{"compound": "Sn3Zr5B(10-10)", "space_group": "P63/mcm", "method": "the study of adsorption in BEEF-vdW (on RPBE's structures)", "σ_BEEF-vdW(ΔE_ads(H)) [eV]": 0.08, "Bayesian error estimate for the OH adsorption energy (BEEF-vdW) [eV]": 0.30, "BEEF-vdW ensemble uncertainty in the adsorption energy difference between H and OH [eV]": 0.24}
{"compound": "Ga3Co4Ge(001)", "space_group": "P4/mmm", "method": "the study of adsorption in BEEF-vdW (on RPBE's structures)", "σ_BEEF-vdW(ΔE_ads(H)) [eV]": 0.07, "Bayesian error estimate for the CO adsorption energy (BEEF-vdW) [eV]": 0.15, "BEEF-vdW ensemble uncertainty in the adsorption energy difference between H and CO [eV]": 0.11}
{"compound": "Ti5HfN5(010)", "space_group": "C2/m", "method": "the study of adsorption in BEEF-vdW (on RPBE's structures)", "σ_BEEF-vdW(ΔE_ads(H)) [eV]": 0.13}
{"compound": "titanium nitride(100)", "method": "the study of adsorption in BEEF-vdW (on RPBE's structures)", "σ_BEEF-vdW(ΔE_ads(H)) [eV]": 0.21}
{"compound": "GaV3O(130)", "space_group": "Cmcm", "method": "the study of adsorption in BEEF-vdW (on RPBE's structures)", "σ_BEEF-vdW(ΔE_ads(H)) [eV]": 0.08}
{"compound": "Ga2CuPr(131)", "space_group": "Cmmm", "method": "the study of adsorption in BEEF-vdW (on RPBE's structures)", "σ_BEEF-vdW(ΔE_ads(H)) [eV]": 0.06, "σ_BEEF-vdW(ΔE_ads(S)) [eV]": 0.17, "BEEF-vdW ensemble standard deviation of E_ads(H) − E_ads(S) [eV]": 0.14}
{"compound": "Zr4YN4(31-2)", "space_group": "C2/m", "system": "slab: large", "method": "the study of adsorption in BEEF-vdW (on RPBE's structures)", "σ_BEEF-vdW(ΔE_ads(H)) [eV]": 0.15}
{"compound": "AlCo4Fe3(100)", "space_group": "P4/mmm", "method": "the study of adsorption in BEEF-vdW (on RPBE's structures)", "σ_BEEF-vdW(ΔE_ads(H)) [eV]": 0.08, "σ_BEEF-vdW(ΔE_ads(S)) [eV]": 0.17, "BEEF-vdW ensemble standard deviation of E_ads(H) − E_ads(S) [eV]": 0.15}
{"compound": "Ta2OsB2", "space_group": "P4/mnc", "system": "(101) surface", "method": "the study of adsorption in BEEF-vdW (on RPBE's structures)", "σ_BEEF-vdW(ΔE_ads(H)) [eV]": 0.08}
{"compound": "InAg4Mg3(01-18)", "space_group": "R-3m", "system": "slab: large", "method": "the study of adsorption in BEEF-vdW (on RPBE's structures)", "σ_BEEF-vdW(ΔE_ads(H)) [eV]": 0.13, "Bayesian error estimate for the CO adsorption energy (BEEF-vdW) [eV]": 0.13, "BEEF-vdW ensemble uncertainty in the adsorption energy difference between H and CO [eV]": 0.10}
{"compound": "Al3Pu2Si4(101)", "space_group": "Cmce", "method": "the study of adsorption in BEEF-vdW (on RPBE's structures)", "σ_BEEF-vdW(ΔE_ads(H)) [eV]": 0.12, "σ_BEEF-vdW(ΔE_ads(S)) [eV]": 0.14, "BEEF-vdW ensemble standard deviation of E_ads(H) − E_ads(S) [eV]": 0.10}
{"compound": "GaPtSc(210)", "space_group": "Pnma", "method": "the study of adsorption in BEEF-vdW (on RPBE's structures)", "σ_BEEF-vdW(ΔE_ads(H)) [eV]": 0.08, "Bayesian error estimate for the CH3 adsorption energy (BEEF-vdW) [eV]": 0.13, "BEEF-vdW ensemble uncertainty in the adsorption energy difference between H and CH3 [eV]": 0.08}
{"compound": "Ti5Si4(010)", "space_group": "Pnma", "method": "the study of adsorption in BEEF-vdW (on RPBE's structures)", "σ_BEEF-vdW(ΔE_ads(H)) [eV]": 0.08, "Bayesian error estimate for the OH adsorption energy (BEEF-vdW) [eV]": 0.31, "BEEF-vdW ensemble uncertainty in the adsorption energy difference between H and OH [eV]": 0.25}
{"compound": "Nb3Te4(10-10)", "space_group": "P63/m", "method": "the study of adsorption in BEEF-vdW (on RPBE's structures)", "σ_BEEF-vdW(ΔE_ads(H)) [eV]": 0.08, "Bayesian error estimate for the OH adsorption energy (BEEF-vdW) [eV]": 0.20, "BEEF-vdW ensemble uncertainty in the adsorption energy difference between H and OH [eV]": 0.15}
{"compound": "VTi4Si3(001)", "space_group": "I4/mcm", "method": "the study of adsorption in BEEF-vdW (on RPBE's structures)", "σ_BEEF-vdW(ΔE_ads(H)) [eV]": 0.06, "σ_BEEF-vdW(ΔE_ads(S)) [eV]": 0.12, "BEEF-vdW ensemble standard deviation of E_ads(H) − E_ads(S) [eV]": 0.11}
{"compound": "In3Au4Li2(001)", "space_group": "C2/m", "method": "the study of adsorption in BEEF-vdW (on RPBE's structures)", "σ_BEEF-vdW(ΔE_ads(H)) [eV]": 0.09, "σ_BEEF-vdW(ΔE_ads(Cl)) [eV]": 0.12, "BEEF-vdW ensemble standard deviation of E_ads(H) − E_ads(Cl) [eV]": 0.15}
{"compound": "Ni2CrB4(001)", "space_group": "Immm", "method": "the study of adsorption in BEEF-vdW (on RPBE's structures)", "σ_BEEF-vdW(ΔE_ads(H)) [eV]": 0.13}
{"compound": "BaPt4Ge12", "space_group": "Im-3", "system": "(310) surface", "method": "the study of adsorption in BEEF-vdW (on RPBE's structures)", "σ_BEEF-vdW(ΔE_ads(H)) [eV]": 0.08, "Bayesian error estimate for the CO adsorption energy (BEEF-vdW) [eV]": 0.14, "BEEF-vdW ensemble uncertainty in the adsorption energy difference between H and CO [eV]": 0.13}
{"compound": "SnNiCoSc(110)", "space_group": "F-43m", "method": "the study of adsorption in BEEF-vdW (on RPBE's structures)", "σ_BEEF-vdW(ΔE_ads(H)) [eV]": 0.07, "Bayesian error estimate for the CH3 adsorption energy (BEEF-vdW) [eV]": 0.13, "BEEF-vdW ensemble uncertainty in the adsorption energy difference between H and CH3 [eV]": 0.07}
{"compound": "Re2TaHf(110)", "space_group": "Fm-3m", "method": "the study of adsorption in BEEF-vdW (on RPBE's structures)", "σ_BEEF-vdW(ΔE_ads(H)) [eV]": 0.05}
{"compound": "Pd3Li4(001)", "space_group": "I4/mmm", "method": "the study of adsorption in BEEF-vdW (on RPBE's structures)", "σ_BEEF-vdW(ΔE_ads(H)) [eV]": 0.16, "σ_BEEF-vdW(ΔE_ads(S)) [eV]": 0.19, "BEEF-vdW ensemble standard deviation of E_ads(H) − E_ads(S) [eV]": 0.21}
{"compound": "AlCr4(100)", "space_group": "I4/m", "system": "slab: large", "method": "the study of adsorption in BEEF-vdW (on RPBE's structures)", "σ_BEEF-vdW(ΔE_ads(H)) [eV]": 0.13, "σ_BEEF-vdW(ΔE_ads(N)) [eV]": 0.35, "BEEF-vdW ensemble standard deviation of E_ads(H) − E_ads(N) [eV]": 0.24}
{"compound": "TaTc", "space_group": "Pm-3m", "system": "(110) surface", "method": "the study of adsorption in BEEF-vdW (on RPBE's structures)", "σ_BEEF-vdW(ΔE_ads(H)) [eV]": 0.06}
{"compound": "ZrZnCuTe3(20-1)", "space_group": "C2/m", "method": "the study of adsorption in BEEF-vdW (on RPBE's structures)", "σ_BEEF-vdW(ΔE_ads(H)) [eV]": 0.10}